Simulation summary

With r2SCAN+U, we obtain for LuCu6O8I (space group Fm-3m) a net magnetic moment of 0.2 μB per atom.